Simulation summary

Calculations on RbSr3AsSe2 (P4/mmm) with PET-OMat-S (machine-learned potential) yield an isotropic shear modulus μ (Hill approximation) of 15.31 GPa, a Hill-averaged Young's modulus of 38.83 GPa, an elastic stiffness c11 of 58.74 GPa, an elastic stiffness c12 of 5.10 GPa, an elastic stiffness c13 of 9.64 GPa and an elastic stiffness c33 of 92.07 GPa.
Calculations on IrSi8Ti4W3 (Pm) with PET-MAD-S 1.6 (machine-learned potential) (remark: doubtful: it relaxed to a cell whose proportions differ from the given one's by over 8%) yield a bulk modulus B of 175 GPa.
Calculations on MoNi2 (I4/mmm) with DFT-PBE yield an atomic volume of 12.5 A^3/atom.
Calculations on Ge7Si3 (R3m) with PBE0 yield a theoretical minimum direct energy gap of 1.637 eV.